1. reaction WO<sub>2</sub>Cl<sub>2</sub>(gas) + 10 SiH<sub>3</sub>Cl(gas) ⟶ WSi<sub>2</sub>(solid) + 6 SiCl<sub>2</sub>(gas) + 2 SiO(gas) + 15 H<sub>2</sub>(gas): RPBE//rev-vdW-DF2 (remark: this method missed its lab check, putting depositions too far uphill) reaction energy from total electronic energies 9.11 eV, reaction free energy at 200 °C with each gas at 1 bar 1.34 eV, reaction free energy at 300 °C with each gas at 1 bar -0.10 eV, reaction free energy at 400 °C with each gas at 1 bar -1.56 eV
2. the reaction Sc(Me-amd)3(g) + 3 Al(C2H5)3(g) → Al3Sc(s) + 3 CH3CHNCH3(g) + 9 C2H4(g) + 3 HCN(g) + 6 H2(g), Me-amd: N,N'-dimethylacetamidinate: RPBE//rev-vdW-DF2 (remark: this method missed its lab check, putting depositions too far uphill) reaction energy from total electronic energies 13.33 eV, reaction free energy at 200 °C with each gas at 1 bar 0.43 eV, reaction free energy at 300 °C with each gas at 1 bar -1.84 eV, reaction free energy at 400 °C with each gas at 1 bar -4.09 eV
3. reaction TaCl<sub>5</sub>(gas) + 9/2 SiH<sub>3</sub>CH<sub>3</sub>(gas) ⟶ TaSi<sub>2</sub>(solid) + 5/2 SiCl<sub>2</sub>(gas) + 27/4 H<sub>2</sub>(gas) + 9/2 CH<sub>3</sub>(gas): rev-vdW-DF2 (remark: this method missed its lab check, putting depositions too far uphill) reaction energy from total electronic energies 11.64 eV, reaction free energy at 200 °C with each gas at 1 bar 5.69 eV, reaction free energy at 300 °C with each gas at 1 bar 4.63 eV, reaction free energy at 400 °C with each gas at 1 bar 3.55 eV
4. reaction Ir(MeCp)(chd)(g) + 63/2 O3(g) → Ir(s) + 12 CO2(g) + 63/2 O2(g) + 15/2 H2O(g), chd: 1,3-cyclohexadiene: r2SCAN+rVV10//rev-vdW-DF2 (remark: this method missed its lab check, putting depositions too far uphill) reaction energy from total electronic energies -122.40 eV, reaction free energy at 200 °C with each gas at 1 bar -134.72 eV, reaction free energy at 300 °C with each gas at 1 bar -137.41 eV, reaction free energy at 400 °C with each gas at 1 bar -140.03 eV
5. the reaction 2 Ru(C6H6)(chd)(g) + 3 SiH4(g) → Ru2Si3(s) + 2 C6H6(g) + 6 C2H2(g) + 8 H2(g), chd: 1,3-cyclohexadiene: RPBE//rev-vdW-DF2 (remark: this method missed its lab check, putting depositions too far uphill) reaction energy from total electronic energies 7.57 eV, reaction free energy at 200 °C with each gas at 1 bar -1.05 eV, reaction free energy at 300 °C with each gas at 1 bar -2.61 eV, reaction free energy at 400 °C with each gas at 1 bar -4.19 eV
6. reaction 16/3 Al3Sc(s) + [Sc(N(CH3)2)3]2(g) → 4 Al4C3(s) + 4/3 ScH2(s) + 6 ScN(s) + 50/3 H2(g): rev-vdW-DF2 (remark: this method missed its lab check, putting depositions too far uphill) reaction energy from total electronic energies -13.16 eV, reaction free energy at 200 °C with each gas at 1 bar -24.70 eV, reaction free energy at 300 °C with each gas at 1 bar -26.25 eV, reaction free energy at 400 °C with each gas at 1 bar -27.86 eV
7. reaction Ti(N(CH3)2)4(g) + 1/2 [AlCl3]2(g) + 3/2 H2(g) → TiAl(s) + 2 HN(CH3)2(g) + 2 CH3NCH2(g) + 3 HCl(g): rev-vdW-DF2 (remark: this method missed its lab check, putting depositions too far uphill) reaction energy from total electronic energies 7.00 eV, reaction free energy at 200 °C with each gas at 1 bar 4.00 eV, reaction free energy at 300 °C with each gas at 1 bar 3.41 eV, reaction free energy at 400 °C with each gas at 1 bar 2.83 eV
8. reaction Ru(EtCp)2(g) + 5/2 CH3OH(g) → Ru(s) + 7 C2H4(g) + 5/2 CO(g): optB88-vdW//rev-vdW-DF2 (remark: this method missed its lab check, putting depositions too far uphill) reaction energy from total electronic energies 5.80 eV, reaction free energy at 200 °C with each gas at 1 bar 0.42 eV, reaction free energy at 300 °C with each gas at 1 bar -0.57 eV, reaction free energy at 400 °C with each gas at 1 bar -1.54 eV
9. the reaction Rh(CH2CHCHCH2)Cp(g) + 1/4 CH3CH2OH(g) → Rh(s) + CpH(g) + CH2CHCHCH2(g) + 1/4 CH2CO(g): rev-vdW-DF2 (remark: this method missed its lab check, putting depositions too far uphill) reaction energy from total electronic energies 0.42 eV, reaction free energy at 200 °C with each gas at 1 bar -0.54 eV, reaction free energy at 300 °C with each gas at 1 bar -0.72 eV, reaction free energy at 400 °C with each gas at 1 bar -0.90 eV
10. reaction Ta(CH3)3Cl2(g) + H2(g) → Ta(s) + 3 CH3(g) + 2 HCl(g): optB88-vdW//rev-vdW-DF2 (remark: this method missed its lab check, putting depositions too far uphill) reaction energy from total electronic energies 6.63 eV, reaction free energy at 200 °C with each gas at 1 bar 4.34 eV, reaction free energy at 300 °C with each gas at 1 bar 3.92 eV, reaction free energy at 400 °C with each gas at 1 bar 3.50 eV
11. reaction 2 Al(CH3CH(CH2)CH3)3(g) + Ni(Me-amd)2(g) → Ni(s) + 2 Al(CH3CH(CH2)CH3)2(Me-amd)(g) + 2 CH3C(CH2)CH3(g) + H2(g), Me-amd: N,N'-dimethylacetamidinate: rev-vdW-DF2 (remark: this method missed its lab check, putting depositions too far uphill) reaction energy from total electronic energies -2.57 eV, reaction free energy at 200 °C with each gas at 1 bar -4.10 eV, reaction free energy at 300 °C with each gas at 1 bar -4.37 eV, reaction free energy at 400 °C with each gas at 1 bar -4.65 eV
12. reaction Mo((CH3)3CN)2(N(CH3)2)2(g) + 4 O2(g) → Mo(s) + 2 CH3C(CH2)CH3(g) + 4 CO2(g) + 7 H2(g) + 2 N2(g): optB88-vdW//rev-vdW-DF2 (remark: this method missed its lab check, putting depositions too far uphill) reaction energy from total electronic energies -12.09 eV, reaction free energy at 200 °C with each gas at 1 bar -19.82 eV, reaction free energy at 300 °C with each gas at 1 bar -21.12 eV, reaction free energy at 400 °C with each gas at 1 bar -22.43 eV
13. reaction 11 Al3Ti(s) + Ti(CH3)2Cp2(g) → 12 TiC(s) + 33 Al(s) + 8 H2(g): rev-vdW-DF2 (remark: this method missed its lab check, putting depositions too far uphill) reaction energy from total electronic energies -4.27 eV, reaction free energy at 200 °C with each gas at 1 bar -10.56 eV, reaction free energy at 300 °C with each gas at 1 bar -11.47 eV, reaction free energy at 400 °C with each gas at 1 bar -12.38 eV
14. reaction MoF<sub>5</sub>(gas) + 13/4 SiH<sub>3</sub>N(CH<sub>3</sub>)<sub>2</sub>(gas) ⟶ MoSi<sub>2</sub>(solid) + 5/4 SiF<sub>4</sub>(gas) + 13/4 CH<sub>3</sub>NCH<sub>2</sub>(gas) + 13/2 H<sub>2</sub>(gas): rev-vdW-DF2 (remark: this method missed its lab check, putting depositions too far uphill) reaction energy from total electronic energies -2.80 eV, reaction free energy at 200 °C with each gas at 1 bar -7.07 eV, reaction free energy at 300 °C with each gas at 1 bar -7.80 eV, reaction free energy at 400 °C with each gas at 1 bar -8.55 eV
15. reaction 1/2 [CoCl2]2(g) + 6 SiH3Cl(g) → CoSi2(s) + 4 SiCl2(g) + 9 H2(g): r2SCAN+rVV10//rev-vdW-DF2 (remark: this method missed its lab check, putting depositions too far uphill) reaction energy from total electronic energies 3.26 eV, reaction free energy at 200 °C with each gas at 1 bar -0.72 eV, reaction free energy at 300 °C with each gas at 1 bar -1.45 eV, reaction free energy at 400 °C with each gas at 1 bar -2.19 eV
16. reaction 3 Ir(EtCp)(cod)(g) + 5 SiH4(g) → Ir3Si5(s) + 3 cyclo[C(CHCH3)CHCHCHCH](g) + 6 C2H4(g) + 3 C2H2(g) + 5/2 H2(g) + 6 CH4(g), cod: 1,5-cyclooctadiene: RPBE//rev-vdW-DF2 (remark: this method missed its lab check, putting depositions too far uphill) reaction energy from total electronic energies -2.61 eV, reaction free energy at 200 °C with each gas at 1 bar -12.81 eV, reaction free energy at 300 °C with each gas at 1 bar -14.89 eV, reaction free energy at 400 °C with each gas at 1 bar -16.96 eV
17. reaction Ni(iPr-dad)2(g) + 2 SiH4(g) → NiSi2(s) + 4 CH3C(CH2)NH2(g) + 2 C2H4(g) + 2 H2(g), iPr-dad: 1,4-diisopropyl-1,4-diazabutadiene: RPBE//rev-vdW-DF2 (remark: this method missed its lab check, putting depositions too far uphill) reaction energy from total electronic energies -1.02 eV, reaction free energy at 200 °C with each gas at 1 bar -5.13 eV, reaction free energy at 300 °C with each gas at 1 bar -5.98 eV, reaction free energy at 400 °C with each gas at 1 bar -6.82 eV
18. reaction TaCp(CO)4(g) + 3/2 [Al(N(CH3)2)3]2(g) → Al3Ta(s) + CpH(g) + 9 CH3NCH2(g) + 4 CO(g) + 4 H2(g): optB88-vdW//rev-vdW-DF2 (remark: this method missed its lab check, putting depositions too far uphill) reaction energy from total electronic energies 19.32 eV, reaction free energy at 200 °C with each gas at 1 bar 6.04 eV, reaction free energy at 300 °C with each gas at 1 bar 3.66 eV, reaction free energy at 400 °C with each gas at 1 bar 1.29 eV
19. reaction 6 RuSi(s) + Si3H8(g) → 3 Ru2Si3(s) + 4 H2(g): optB88-vdW//rev-vdW-DF2 (remark: not checked against measurements) reaction energy from total electronic energies -2.64 eV, reaction free energy at 200 °C with each gas at 1 bar -4.00 eV, reaction free energy at 300 °C with each gas at 1 bar -4.25 eV, reaction free energy at 400 °C with each gas at 1 bar -4.50 eV
20. reaction RhH(PF3)4(g) + SiH3N(CH3)2(g) → RhSi(s) + 4 PF3(g) + CH3NCH2(g) + 5/2 H2(g): optB88-vdW//rev-vdW-DF2 (remark: this method missed its lab check, putting depositions too far uphill) reaction energy from total electronic energies 1.69 eV, reaction free energy at 200 °C with each gas at 1 bar -2.49 eV, reaction free energy at 300 °C with each gas at 1 bar -3.25 eV, reaction free energy at 400 °C with each gas at 1 bar -4.01 eV
21. reaction 3 Mo(CO)6(g) + SiH3CH3(g) → Mo3Si(s) + 18 CO(g) + H2(g) + CH4(g): RPBE//rev-vdW-DF2 (remark: this method missed its lab check, putting depositions too far uphill) reaction energy from total electronic energies 12.07 eV, reaction free energy at 200 °C with each gas at 1 bar 0.40 eV, reaction free energy at 300 °C with each gas at 1 bar -1.83 eV, reaction free energy at 400 °C with each gas at 1 bar -4.03 eV
22. reaction Pt(CH3)2(CO)2(g) + SiH3CH3(g) → PtSi(s) + 2 CO(g) + 3/2 H2(g) + 3 CH3(g): RPBE//rev-vdW-DF2 (remark: this method missed its lab check, putting depositions too far uphill) reaction energy from total electronic energies 4.80 eV, reaction free energy at 200 °C with each gas at 1 bar 1.49 eV, reaction free energy at 300 °C with each gas at 1 bar 0.89 eV, reaction free energy at 400 °C with each gas at 1 bar 0.31 eV
23. the reaction 2 CoCp2(g) + 5/2 [Al(N(CH3)2)3]2(g) + 5/2 H2(g) → Co2Al5(s) + 15 CH3NCH2(g) + 10 C2H4(g): r2SCAN+rVV10//rev-vdW-DF2 (remark: this method missed its lab check, putting depositions too far uphill) reaction energy from total electronic energies 24.69 eV, reaction free energy at 200 °C with each gas at 1 bar 8.22 eV, reaction free energy at 300 °C with each gas at 1 bar 5.08 eV, reaction free energy at 400 °C with each gas at 1 bar 1.97 eV
24. reaction Rh(s) + O2(g) → RhO2(s): rev-vdW-DF2 (remark: not checked against measurements) reaction energy from total electronic energies -2.83 eV, reaction free energy at 200 °C with each gas at 1 bar -1.84 eV, reaction free energy at 300 °C with each gas at 1 bar -1.65 eV, reaction free energy at 400 °C with each gas at 1 bar -1.45 eV